At the LAK ΔSCF on r2SCAN geometries level, an In atom (with a share of the trapped electrons; neighbours O at 2.16, 2.21 and 2.30 Å; nearest metal Ga at 2.99 Å; 3.71 Å from the defect) at interstitial H (charge -1; as a hydroxyl; nearest metals Ga at 2.4 Å, Ga at 2.7 Å, In at 2.8 Å, In at 3.0 Å and Ga at 3.1 Å) in amorphous mixed oxide of indium, gallium and zinc in the atomic proportions 1:4:1 (remark: not checked against measurements; a learned potential made the glass; metals trap two of the electrons, and in HSE06 such forms are almost never as stable as charge +1; without the cell's charged background, about 0.2 eV higher per unit of positive charge) shows an In 3d core-level binding energy shift relative to the In average in the defect-free film of -0.84 eV.

According to r2SCAN ΔSCF on HSE06 geometries, an In atom (bonded to 5 O at 2.07 to 2.19 Å; 2.7 Å from the defect's centre; 6.1 Å into the amorphous InGaZnO4 from the interface) at an O vacancy with added 2 H (charge +4; 6.3 Å into the amorphous InGaZnO4 from the interface) in a stack of amorphous Al2O3 on amorphous InGaZnO4 (remark: atoms' shifts narrowly missed their lab check; one small model of the interface; includes a wider rearrangement of the stack; an unsure alignment; the passivant doesn't stay bonded at the defect) has an In 3d binding energy shift relative to the average inside the defect-free amorphous InGaZnO<sub>4</sub> of 0.72 eV.

At the r2SCAN ΔSCF level, an In atom (with a share of the trapped electrons; neighbours O at 2.06, 2.14 and 2.17 Å; nearest metal In at 2.84 Å; 1.57 Å from the defect) at an O vacancy with one H 4.2 Å away (charge -1; as H on metal; the missing O was bonded to 2 In and 1 Zn; the metals nearest to the vacant site are In at 1.6 Å, In at 1.8 Å, Zn at 2.2 Å, Zn at 2.6 Å and In at 3.4 Å) in amorphous InGaZnO<sub>4</sub> with a low mass density of 5.24 g cm⁻³ (remark: not checked against measurements; a learned potential made the glass; metals trap two of the electrons, and in HSE06 such forms are almost never as stable as charge +1; without the cell's charged background, about 0.2 eV higher per unit of positive charge) shows an In 3d core-level binding energy shift relative to the In average in the defect-free film of -0.46 eV.

According to r2SCAN ΔSCF, an In atom (with a share of the trapped electrons; neighbours O at 2.15, 2.24, 2.29 and 2.29 Å; nearest metal In at 2.88 Å; 2.81 Å from the defect) at interstitial H (charge -1; as a hydroxyl; nearest metals In at 2.5 Å, Ga at 2.7 Å, In at 2.8 Å, In at 2.8 Å and In at 3.1 Å) in amorphous indium-gallium oxide (3:1 In:Ga) (remark: not checked against measurements; a learned potential made the glass; metals trap two of the electrons, and in HSE06 such forms are almost never as stable as charge +1; without the cell's charged background, about 0.2 eV higher per unit of positive charge) has an In 3d core-level binding energy shift relative to the In average in the defect-free film of -0.45 eV.

At the r2SCAN ΔSCF level, an In atom (neighbours O at 2.06, 2.10, 2.16 and 2.21 Å; H at 1.80 Å; nearest metal Ga at 3.14 Å; 1.8 Å from the defect) at an O vacancy holding two H (charge 0; as two H on metals; the missing O was bonded to 3 In and 1 Ga; nearest metals In at 1.9 Å, In at 2.1 Å, Ga at 2.4 Å, In at 2.5 Å and In at 3.9 Å) in amorphous In-Ga oxide (In:Ga = 1:1) (remark: not checked against measurements; a learned potential made the glass) shows an In 3d core-level binding energy shift relative to the In average in the defect-free film of -0.19 eV.